Within r2SCAN, Y<sub>3</sub>Mg<sub>3</sub>Pt<sub>2</sub>Au in No. 189 is found to have an occupation n_4d per Y atom of 2.2, a mean energy of the filled yttrium 4d states measured from the Fermi level of -2.32 eV, an occupation n_5d per Pt atom of 9.1, a mean energy of the filled platinum 5d states measured from the Fermi level of -3.51 eV, an occupation n_5d per Au atom of 9.7 and a mean energy of the filled gold 5d states measured from the Fermi level of -5.37 eV.
Pr<sub>5</sub>Si<sub>2</sub>O<sub>8</sub>(SeO<sub>3</sub>)<sub>3</sub>F in No. 2 was studied in r2SCAN, where its occupation n_5d per Pr atom equals 1.1, its normalized first moment of the occupied Pr 5d projected density of states about the VBM equals -2.99 eV, its occupation n_3p per Si atom equals 0.9, its normalized first moment of the occupied Si 3p projected density of states about the VBM equals -3.62 eV, its occupation n_4p per Se atom equals 2.1 and its normalized first moment of the occupied Se 4p projected density of states about the VBM equals -4.82 eV.
Within r2SCAN, La<sub>5</sub>Cu<sub>6</sub>O<sub>4</sub>S<sub>7</sub> in No. 74 is found to have an occupation n_5d per La atom of 1.3, a mean energy of the filled lanthanum 5d states measured from the Fermi level of -3.78 eV, an occupation n_4f per La atom of 0.2, a mean energy of the filled lanthanum 4f states measured from the Fermi level of -2.74 eV, an occupation n_3d per Cu atom of 9.7 and a mean energy of the filled copper 3d states measured from the Fermi level of -2.13 eV.
Y5Sb4 in P63/mcm was studied in r2SCAN+rVV10, where its occupation n_4d per Y atom equals 2.2, its mean energy of the filled yttrium 4d states measured from the Fermi level equals -2.31 eV, its occupation n_5s per Sb atom equals 1.5, its mean energy of the filled antimony 5s states measured from the Fermi level equals -9.82 eV, its occupation n_5p per Sb atom equals 3.7 and its mean energy of the filled antimony 5p states measured from the Fermi level equals -3.09 eV.
Within r2SCAN, WNi<sub>8</sub>Ir<sub>2</sub> in No. 2 is found to have an occupation n_5d per W atom of 5.0, a mean energy of the filled tungsten 5d states measured from the Fermi level of -3.69 eV, an occupation n_3d per Ni atom of 8.8, a mean energy of the filled nickel 3d states measured from the Fermi level of -2.15 eV, an occupation n_5d per Ir atom of 8.0 and a mean energy of the filled iridium 5d states measured from the Fermi level of -3.89 eV.
Ac2GeTe in R-3m was studied in r2SCAN+rVV10, where its occupation n_6d per Ac atom equals 1.9, its occupation n_5f per Ac atom equals 0.3, its mean energy of the filled actinium 5f states measured from the Fermi level equals -2.34 eV, its occupation n_4s per Ge atom equals 1.3, its mean energy of the filled germanium 4s states measured from the Fermi level equals -6.98 eV and its occupation n_4p per Ge atom equals 3.2.
Cu<sub>4</sub>AlSi in No. 63 was studied in r2SCAN, where its occupation n_3d per Cu atom equals 9.7, its mean energy of the filled copper 3d states measured from the Fermi level equals -3.71 eV, its occupation n_3p per Al atom equals 2.4, its mean energy of the filled aluminum 3p states measured from the Fermi level equals -3.58 eV, its occupation n_3p per Si atom equals 3.3 and its mean energy of the filled silicon 3p states measured from the Fermi level equals -4.28 eV.
MgPt<sub>2</sub>Si in No. 63 was studied in r2SCAN, where its occupation n_5d per Pt atom equals 9.1, its mean energy of the filled platinum 5d states measured from the Fermi level equals -3.99 eV, its occupation n_3p per Si atom equals 3.0 and its mean energy of the filled silicon 3p states measured from the Fermi level equals -5.08 eV.
NbMoGe in No. 62 was studied in r2SCAN, where its occupation n_4d per Nb atom equals 4.3, its mean energy of the filled niobium 4d states measured from the Fermi level equals -2.68 eV, its occupation n_4d per Mo atom equals 5.3, its mean energy of the filled molybdenum 4d states measured from the Fermi level equals -2.91 eV, its occupation n_4s per Ge atom equals 1.2 and its mean energy of the filled germanium 4s states measured from the Fermi level equals -10.08 eV.
ScMoB2 in Amm2 was studied in r2SCAN, where its occupation n_3d per Sc atom equals 1.9, its mean energy of the filled scandium 3d states measured from the Fermi level equals -2.18 eV, its occupation n_4d per Mo atom equals 5.1, its mean energy of the filled molybdenum 4d states measured from the Fermi level equals -2.51 eV, its occupation n_2p per B atom equals 2.5 and its mean energy of the filled boron 2p states measured from the Fermi level equals -3.81 eV.
Within r2SCAN, LaMn<sub>6</sub>GaGe<sub>5</sub> in No. 38 is found to have an occupation n_5d per La atom of 2.6, a mean energy of the filled lanthanum 5d states measured from the Fermi level of -3.20 eV, an occupation n_4f per La atom of 0.2, a mean energy of the filled lanthanum 4f states measured from the Fermi level of -2.02 eV, an occupation n_3d per Mn atom of 5.7 and a mean energy of the filled manganese 3d states measured from the Fermi level of -2.81 eV.
Within r2SCAN+rVV10, monoclinic Tl4OIBr in P21/m, monoclinic is found to have an occupation n_5p per I atom of 5.2, a normalized first moment of the occupied I 5p projected density of states about the VBM of -1.42 eV, an occupation n_4p per Br atom of 5.3 and a normalized first moment of the occupied Br 4p projected density of states about the VBM of -2.00 eV.